Si(100)-(2×1), with one NH2 and one H on each dimer, and every NH2 on the same side of the row versus amorphous SiO2 with 4.1 OH per nm², initial uptake of Mo(CO)6 with no inhibitor, precursor at 10 Pa by transition-state theory on r²SCAN+rVV10 (no better than guessing on published processes) (remark: this method missed its lab check on sticking probabilities; first steps on ideal surfaces, not a film's selectivity; one patch of a glass that a learned potential made; the slab has a lower form; this approach missed its lab check on selectivity) => log10 of the uptake rate on nitrided Si over that on SiO2 (150 °C) -5.5, log10 of the uptake rate on nitrided Si over that on SiO2 (250 °C) -4.4, log10 of the uptake rate on nitrided Si over that on SiO2 (350 °C) -3.7